Computed values

[r²SCAN] InGaZnO₄ with an amorphous structure, O atom (neighbours In at 2.08 Å (which has 5 O), In at 2.08 Å (5 O), In at 2.18 Å (5 O); 2.66 Å from the defect) at an O vacancy (charge +1; the missing O was bonded to 2 In and 2 Zn; nearest metals Zn at 1.9 Å, In at 2.1 Å, In at 2.4 Å, Ga at 3.0 Å and Zn at 3.4 Å) (remark: a learned potential made the glass; it may ionize in a larger cell; this form is never the stable one in HSE06): net s spin on the atom (in its PAW sphere) = 0.005 electrons, net p spin on the atom (in its PAW sphere) = 0.038 electrons
[LAK on r2SCAN geometries] amorphous indium gallium oxide with an atomic In:Ga ratio of 1:5, Ga atom (neighbours O at 1.86, 1.87, 1.87 and 1.88 Å; nearest metal Ga at 3.04 Å; 2.17 Å from the defect) at an O vacancy holding one H (charge 0; as H on metal; the missing O was bonded to 3 Ga; nearest metals Ga at 1.7 Å, Ga at 1.9 Å, Ga at 2.2 Å, In at 3.1 Å and Ga at 3.4 Å) (remark: a learned potential made the glass; this form is never the stable one in HSE06): net s spin on the atom (in its PAW sphere) = 0.001 electrons, net p spin on the atom (in its PAW sphere) = -0.002 electrons, net d spin on the atom (in its PAW sphere) = -0.001 electrons
[LAK on r2SCAN geometries] amorphous Ga-Zn oxide (Ga:Zn = 1:1), O atom (neighbours Ga at 1.82 Å (which has 3 O), Ga at 1.85 Å (4 O), Zn at 2.10 Å (4 O); 1.46 Å from the defect) at an O vacancy (charge +1; the missing O was bonded to 3 Ga; nearest metals Ga at 1.8 Å, Ga at 2.0 Å, Ga at 2.1 Å, Zn at 3.3 Å and Zn at 3.6 Å) (remark: a learned potential made the glass; this form is never the stable one in HSE06): net s spin on the atom (in its PAW sphere) = 0.007 electrons, net p spin on the atom (in its PAW sphere) = 0.094 electrons
[LAK on r2SCAN geometries] amorphous In-Ga-Zn-O (In:Ga:Zn = 1:3:2), Ga atom (neighbours O at 1.84, 1.85, 1.87 and 1.88 Å; nearest metal In at 3.00 Å; 2.71 Å from the defect) at interstitial H (charge 0; as H on metal; nearest metals In at 2.2 Å, Ga at 2.7 Å, Ga at 2.9 Å, Zn at 3.0 Å and Zn at 3.0 Å) (remark: a learned potential made the glass; this form is never the stable one in HSE06): net s spin on the atom (in its PAW sphere) = -0.001 electrons, net p spin on the atom (in its PAW sphere) = -0.003 electrons, net d spin on the atom (in its PAW sphere) = -0.001 electrons
[r²SCAN] Ga₂O₃ with an amorphous structure, Ga atom (neighbours O at 1.85, 1.90, 1.98 and 2.24 Å; nearest metal Ga at 3.00 Å; 1.95 Å from the defect) with the most spin in its sphere at an O vacancy (charge +1; the missing O was bonded to 3 Ga; nearest metals Ga at 1.7 Å, Ga at 2.0 Å, Ga at 2.3 Å, Ga at 3.3 Å and Ga at 3.3 Å) (remark: a learned potential made the glass; this form is never the stable one in HSE06): net s spin on the atom (in its PAW sphere) = 0.082 electrons, net p spin on the atom (in its PAW sphere) = 0.087 electrons, net d spin on the atom (in its PAW sphere) = 0.013 electrons